Computed values

crystal	space group	method	temperature coefficient of resistivity at room temperature [% per K]	specific electrical resistance at 77 K [micro-ohm cm]	electrical resistivity ρ at room temperature of a 8 nm wire oriented along the most favourable of the three axes [micro-ohm cm]	300 K current-weighted mean free path of conduction electrons [nm]	τ_Drude (300 K) [fs]	carrier thermal conductivity at room temperature according to the Wiedemann–Franz law [W/(m K)]
tetragonal IrSi3Th	I4mm, tetragonal	DFT-r2SCAN	0.38	5.9	48	5.6	8.4	18
orthorhombic AlC2Zr4	Cmcm, orthorhombic	DFT-r2SCAN	0.41	4.2	33	5.1	11	19
LaAu2	P6/mmm	DFT-r2SCAN	0.34	7.5	39	4.5	6.1	23
SrRuB	P4/nmm	DFT-r2SCAN	0.40	2.6	24	11	21	38